Computed values

Calculations on Ni4Pt2Ga (space group P1) with r2SCAN yield a Fermi-level density of states of 0.74 per eV per atom.
With r2SCAN, we obtain for ZnPtSbO₆ (space group P3̄1c, No. 163) a Fermi-level density of states of 0.34 per eV per atom.
Calculations on the Rb-Na-Zn-Bi compound Rb₂NaZnBi₂ (space group Ibam, No. 72) with r2SCAN+rVV10 yield a Fermi-level density of states of 0.56 per eV per atom.
Calculations on the Pd-Pt-Cu compound Pd₄Pt₄Cu (space group I4/mmm, No. 139) with r2SCAN yield a Fermi-level density of states of 1.44 per eV per atom.